{"formula": "Y2Pt2Au", "sg": "Immm", "xc": "WC", "remark": "doubtful: the average over energy may be far from the value at the Fermi level itself, and can even change the other way", "density of states within about 0.2 eV of the Fermi level [states/eV per atom]": 0.460}
{"formula": "ScPd₂Sb", "sg": "I4/mmm", "xc": "mBEEF", "remark": "doubtful: it relaxed to a cell whose proportions differ from the given one's by over 8%", "density of states within about 0.2 eV of the Fermi level [states/eV per atom]": 0.294, "mean Fermi velocity [10⁵ m/s]": 4.870}
{"formula": "Heusler Co₂MnGa", "sg": "Fm-3m", "case": "ε_[110] = -0.8%, uniaxial", "experiment": "unstrained Co2MnGa (L21, Fm-3m): ordered moment 3 μB (for Mn)", "xc": "HSE06", "density of states within about 0.2 eV of the Fermi level [states/eV per atom]": 0.283, "spin polarisation near the Fermi level [%]": -12.60, "largest spin moment on one atom [μB]": 3.988}
{"formula": "RuGa₂Al₆", "sg": "P-62m", "xc": "r2SCAN+rVV10", "density of states within about 0.2 eV of the Fermi level [states/eV per atom]": 0.244}
{"formula": "Mg₃RhCu₂", "sg": "P4/mmm", "xc": "optPBE-vdW", "density of states within about 0.2 eV of the Fermi level [states/eV per atom]": 0.335}
{"formula": "NbVTa₂", "sg": "Fm-3m", "case": "in the unit cell of NbVMo₂", "xc": "r2SCAN+SOC", "density of states within about 0.2 eV of the Fermi level [states/eV per atom]": 1.367, "mean Fermi velocity [10⁵ m/s]": 4.882}
{"formula": "TaSnS₂Se₂", "sg": "P3m1", "xc": "TASK", "density of states within about 0.2 eV of the Fermi level [states/eV per atom]": 0.466}
{"formula": "BaMgAg₂", "sg": "R-3m", "xc": "PBEsol", "density of states within about 0.2 eV of the Fermi level [states/eV per atom]": 0.533, "mean Fermi velocity [10⁵ m/s]": 5.835, "shear modulus (Hill average) [GPa]": 17.70, "Young's modulus (Hill average) [GPa]": 45.66, "elastic constant C11 [GPa]": 74.70, "elastic constant C12 [GPa]": 32.23}
{"formula": "La₂Fe₂Al₂C", "sg": "C2/m", "case": "(001) in-plane biaxial strain of +1.6%", "xc": "MS-PBEl", "density of states within about 0.2 eV of the Fermi level [states/eV per atom]": 0.663, "energy relative to the unstrained cell [meV/atom]": 4.336, "mean in-plane stress, positive in tension [GPa]": 2.256}
{"formula": "Ti₄TaCo₃", "sg": "P4/mmm", "case": "+1.6% [110] uniaxial strain, lateral dimensions fixed", "xc": "PBEsol", "density of states within about 0.2 eV of the Fermi level [states/eV per atom]": 1.019, "energy relative to the unstrained cell [meV/atom]": 2.706, "uniaxial stress, positive in tension [GPa]": 3.939}
{"formula": "In₂NAs", "sg": "P3m1", "case": "(10-10) in-plane biaxial strain of +1.5%", "xc": "LDA", "density of states within about 0.2 eV of the Fermi level [states/eV per atom]": 0.200, "mean Fermi velocity [10⁵ m/s]": 3.510, "energy relative to the unstrained cell [meV/atom]": 3.980, "mean in-plane stress, positive in tension [GPa]": 1.935}
{"formula": "BaAuInGa₂", "sg": "Imm2", "xc": "LDA", "density of states within about 0.2 eV of the Fermi level [states/eV per atom]": 0.399}
{"formula": "AlB2-type TiB2", "sg": "P6/mmm", "case": "+1.2% biaxial strain in the (10-10) plane", "xc": "PBEsol", "density of states within about 0.2 eV of the Fermi level [states/eV per atom]": 0.134, "energy relative to the unstrained cell [meV/atom]": 4.859, "mean in-plane stress, positive in tension [GPa]": 7.555}
{"formula": "YTaGe", "sg": "P4/nmm", "case": "in the unit cell of YZrGe", "xc": "vdW-DF-cx", "density of states within about 0.2 eV of the Fermi level [states/eV per atom]": 0.972}
{"formula": "WReS₃Te", "sg": "P3m1", "xc": "LDA", "density of states within about 0.2 eV of the Fermi level [states/eV per atom]": 0.385}
{"formula": "L12 FePd3", "sg": "Pm-3m", "case": "+1.5% biaxial strain in the (110) plane", "experiment": "unstrained FePd3 (Cu3Au type, Pm-3m): ordered moment 2.86 μB (for Fe)", "xc": "WC", "density of states within about 0.2 eV of the Fermi level [states/eV per atom]": 0.899, "mean Fermi velocity [10⁵ m/s]": 2.946, "spin polarisation near the Fermi level [%]": -48.09, "largest spin moment on one atom [μB]": 3.329}
{"formula": "SnHg₄Se₂Te₃", "sg": "R3m", "xc": "HSE06", "density of states within about 0.2 eV of the Fermi level [states/eV per atom]": 0.228}
{"formula": "Li₂CuSn", "sg": "F-43m", "xc": "r2SCAN", "density of states within about 0.2 eV of the Fermi level [states/eV per atom]": 0.252, "mean Fermi velocity [10⁵ m/s]": 10.22}
{"formula": "Nb₇Au", "sg": "P4/mmm", "case": "under 16 GPa pressure", "xc": "optB88-vdW", "density of states within about 0.2 eV of the Fermi level [states/eV per atom]": 0.855}
{"formula": "LaSrMgIn", "sg": "F-43m", "xc": "optB86b-vdW", "density of states within about 0.2 eV of the Fermi level [states/eV per atom]": 0.701, "mean Fermi velocity [10⁵ m/s]": 3.115}
{"formula": "MnNbAl", "sg": "P6₃/mmc", "case": "in the unit cell of TiNbAl", "xc": "HSE06", "remark": "doubtful", "density of states within about 0.2 eV of the Fermi level [states/eV per atom]": 0.483}
{"formula": "Hf₃S₂SeTe₃", "sg": "R3", "case": "(0001) in-plane biaxial strain of -1%", "xc": "rVV10", "density of states within about 0.2 eV of the Fermi level [states/eV per atom]": 0.230, "energy relative to the unstrained cell [meV/atom]": 1.762, "mean in-plane stress, positive in tension [GPa]": -1.057}
{"formula": "MoCu", "sg": "P6₃/mmc", "xc": "TM", "density of states within about 0.2 eV of the Fermi level [states/eV per atom]": 1.168, "mean Fermi velocity [10⁵ m/s]": 2.628}
{"formula": "MoV5", "sg": "Cmmm", "xc": "HSE06", "density of states within about 0.2 eV of the Fermi level [states/eV per atom]": 0.978}
{"formula": "TaW5Ti2", "sg": "I4/mmm", "xc": "PBEsol", "density of states within about 0.2 eV of the Fermi level [states/eV per atom]": 1.033, "shear modulus (Hill average) [GPa]": 70.82, "Young's modulus (Hill average) [GPa]": 194.1, "elastic constant C11 [GPa]": 356.5, "elastic constant C12 [GPa]": 183.3, "elastic constant C13 [GPa]": 203.3}
{"formula": "BaZrP₂", "sg": "R-3m", "xc": "r2SCAN", "density of states within about 0.2 eV of the Fermi level [states/eV per atom]": 0.131}
{"formula": "Lu2Ni2GeSi", "sg": "P-6m2", "case": "on the lattice of La2Ni2GeSi", "xc": "PBEsol", "density of states within about 0.2 eV of the Fermi level [states/eV per atom]": 0.844, "Drude plasma energy (mean over directions) [eV]": 4.933, "Drude plasma energy (in the basal plane) [eV]": 5.663, "Drude plasma energy (along c) [eV]": 2.977, "resistivity times mean free path, ρλ (mean over directions) [10⁻¹⁶ Ω m²]": 10.52, "resistivity times mean free path, ρλ (in the basal plane) [10⁻¹⁶ Ω m²]": 8.439}
{"formula": "TaPt", "sg": "Pmma", "xc": "HSE06", "remark": "doubtful: the average over energy may be far from the value at the Fermi level itself, and can even change the other way", "density of states within about 0.2 eV of the Fermi level [states/eV per atom]": 0.625}
{"formula": "BaMgCu", "sg": "P4/nmm", "xc": "optB86b-vdW", "density of states within about 0.2 eV of the Fermi level [states/eV per atom]": 0.761}
{"formula": "NbZrAg", "sg": "I4mm", "xc": "WC", "density of states within about 0.2 eV of the Fermi level [states/eV per atom]": 0.859, "mean Fermi velocity [10⁵ m/s]": 3.537}
{"formula": "Mg₂YFe₂", "sg": "I4/mmm", "xc": "LDA", "density of states within about 0.2 eV of the Fermi level [states/eV per atom]": 0.565, "spin polarisation near the Fermi level [%]": -15.63, "largest spin moment on one atom [μB]": 1.687}
{"formula": "Y3RuAl3Sn2", "sg": "P-62m", "xc": "optB88-vdW", "density of states within about 0.2 eV of the Fermi level [states/eV per atom]": 0.385}